Q: What does rev-vdW-DF2 give for the band of the antisymmetric N-C stretch of CH3 bonded to N (mixed with the rock of CH3 bonded to N; the lower in wavenumber of 2 such; one mode per cell) at the reacting site after the step O-H* + HfCp(NMe2)3 → O-Hf(NMe2)3* + CpH on hydroxylated (101) face of α-cristobalite SiO<sub>2</sub> with 4.9 OH nm⁻² present as single silanols (lateral cell size 1.6 nm²) (remark: such values missed their lab check in r2SCAN+rVV10; the product may have lower forms)?
A: The harmonic wavenumber is 1098 cm-1.

Q: What does DFT (PBEsol) give for the band of the skeletal bend at C bonded to three C and Ru (mixed with the C-C stretch of CH2 bonded to two C; antisymmetric Ru-C stretch of CH bonded to two C and Ru; the lower in wavenumber of 2 such; one mode per cell) at the reacting site after the step N-H* + Ru(EtCp)(dmpd) → N-Ru(EtCp)* + Hdmpd (dmpd = 2,4-dimethylpentadienyl) on (0001)-oriented β-Si<sub>3</sub>N<sub>4</sub> with 6.0 NH<sub>2</sub> and 6.0 NH surface species per nm² (lateral cell size 1.5 nm²) (remark: such values missed their lab check in r2SCAN+rVV10; the product may have lower forms)?
A: The harmonic wavenumber is 585 cm-1.

Task: estimate the r2SCAN meta-GGA result for Si<sub>In</sub>–Mo<sub>In</sub> in cubic indium oxide (charge +2, C1 symmetry, local vibrational mode: the 2nd highest of 4 found about its light atoms) (remark: its lab check passed, but had no case like this).
Answer: harmonic wavenumber 753 cm-1 and harmonic frequency with the defect's ²⁸Si replaced by ³⁰Si 745 cm-1

Task: estimate the r2SCAN+rVV10 result for a gain peak (mostly the antisymmetric stretch of H bonded to Ge and Si) in the infrared difference spectrum (after less before, reacting groups only, field normal to the surface, 20 cm-1 line width) of the step Ge2H6(g) → Ge2H5* + H* (at the two atoms of one dimer (bare Ge and bare Ge)) on clean Si(001)-2×1 (2.4 nm² cell) (remark: the product may have lower forms).
Answer: harmonic wavenumber 1694 cm-1

Task: estimate the DFT (PBEsol) result for the band of the O-H stretch of OH bonded to Hf (one mode per cell) at the reacting site before the step O-H* + InMe3 → O-InMe2* + CH4 on hydroxylated monoclinic HfO2(-111), with 2.3 terminal OH and 2.3 bridging OH per nm² (1.3 nm² cell) (remark: such values missed their lab check in r2SCAN+rVV10).
Answer: harmonic wavenumber 3704 cm-1

Q: What does r2SCAN meta-GGA give for V<sub>Al</sub>–N<sub>O</sub> in alpha-alumina (space group R-3c) (charge -1, C1 symmetry, local vibrational mode: the only one, mainly a stretch of O-N) (remark: its lab check passed, but had no case like this; may lie within the host's longitudinal optical band)?
A: The harmonic wavenumber is 905 cm-1 and the harmonic LVM frequency (defect nitrogen as ¹⁵N instead of ¹⁴N) is 899 cm-1.